DFT results

DFT (LDA) predicts that a bilayer of MoSSe (S-Mo-Se from the bottom) on WSe2 in AbA AcA stacking (sites lettered from the bottom, anions in capitals, strained to a common lattice) (remark: not checked against measurements) has an energy relative to AbA BaB stacking of 73.78 meV per unit cell, an interlayer spacing between the facing atomic planes of 3.659 Å and an electrostatic potential step (vacuum above minus below) of 626.9 mV. r²SCAN+rVV10 predicts that a bilayer of MoSSe (S-Mo-Se from the bottom) with its upper layer shifted 1/6 of the cell's long diagonal from AbA AcA stacking (sites lettered from the bottom, anions in capitals, AbA BaB is at 1/3) (remark: not checked against measurements) has an energy relative to AbA BaB stacking of 44.60 meV per unit cell, an interlayer spacing between the facing atomic planes of 3.515 Å and an electrostatic potential step (vacuum above minus below) of 1411.9 mV.